Calculated properties

At the DD-r²SCANH level, KCuO [I4/mmm] (+3% biaxial strain in the (001) plane, other dimensions held) shows a theoretical minimum direct band gap of 3.922 eV.
At the WC level, N₄SnY₂Zn [Pm] shows a theoretical minimum direct band gap of 0.178 eV.